First-principles data

[r2SCAN] MoP in P-6m2, No. 187, Al-on-P substitution (remark: not checked against measurements): heat of solution of aluminum (references: bulk Al and bulk P) = 1.77 eV
[r2SCAN+rVV10 on r2SCAN geometries] ordinary-density a-SiO2 from a bond-switching model, with one extra Cu atom, q = +1, midgap Fermi level, mean over the most stable site in each supercell (remark: not checked against measurements; the glass is a bond-switching model): dissolution energy relative to bulk Cu = 2.05 eV, E_sol vs. isolated Cu atom = -2.09 eV
[RPBE on r2SCAN geometries] RuAl in Pm-3m, No. 221, Ag-on-Ru substitution (remark: not checked against measurements): heat of solution of silver (references: bulk Ag and bulk Ru) = 0.62 eV
[r2SCAN] Li_i in amorphous WN, starting positions at the largest voids, after relaxation, mean over sites (remark: not checked against measurements; a learned potential made the glass): dissolution energy relative to bulk Li = -1.24 eV
[r2SCAN] added Au atom in a-Si:H (H content 10 at.%), q = -1, midgap Fermi level, mean over the most stable site in each supercell (remark: not checked against measurements; a learned potential made the glass): dissolution energy relative to bulk Au = -0.50 eV, E_sol vs. isolated Au atom = -3.93 eV
[HSE06 on r2SCAN geometries] Mo_i in amorphous HfSiO4, q = +2, midgap Fermi level, mean over the most stable site in each supercell (remark: not checked against measurements; a learned potential made the glass): E_sol vs. isolated Mo atom = -4.02 eV
[r2SCAN+rVV10 on r2SCAN geometries] an extra Cu atom in amorphous Ga2O3, charge +2, Fermi level at mid-gap, mean over cells' lowest sites (remark: not checked against measurements; a learned potential made the glass; the glass settled further in some cells): dissolution energy relative to bulk Cu = -0.95 eV, E_sol vs. isolated Cu atom = -5.08 eV
[HSE06 on r2SCAN geometries] added Cu atom in a-Si:H (H content 10 at.%), q = -1, midgap Fermi level, mean over the most stable site in each supercell (remark: not checked against measurements; a learned potential made the glass; the glass settled further in some cells): E_sol vs. isolated Cu atom = -2.72 eV